Calculated properties

Q: What does r2SCAN+rVV10 give for HCl-covered hydroxylated monoclinic HfO$_2$(-111) (terminal OH 2.3 nm⁻², bridging OH 2.3 nm⁻², HCl 0.8 nm⁻²) (simulation cell with a 1.31 nm² cross-section parallel to the surface)?
A: The mean Bader charge (added Cl bonded to 1 Hf) is -0.72 e and the mean Cl-Hf bond length (added Cl bonded to 1 Hf) is 2.485 Å.